First-principles data

Crystal; Space group; Method; Formation energy per atom [eV/atom]
Zn2ZrY; #38; HSE06; -0.2
Ca4RbKCs2Sb4; #107; SCAN+rVV10; -0.9
Zn3CdTe2Se2; #38; HSE06; -0.7
Hg3La2Ca; #123; PBEsol; -0.6
Ag2H6N2IBr; #6; PBEsol; -0.4
CaSr2SbBr3; #123; r2SCAN; -2.1
AlZn2Pt; #194; BLYP; -0.6
ScCdAsSe; #160; LDA; -0.7